Calculated properties

ScMgPt₂ (space group #225)
functional: DFT-PBE
magnetization M: 0.00 μB per atom

ScVO(BO₃) (space group #62)
functional: DFT (r2SCAN)
magnetization M: 0.00 μB per atom

MnBi₂ (space group #140)
functional: r²SCAN+rVV10
remark: the magnetic order is undecided
magnetization M: 0.00 μB per atom

Li₃Hg (space group #221)
functional: DFT (r2SCAN)
magnetization M: 0.00 μB per atom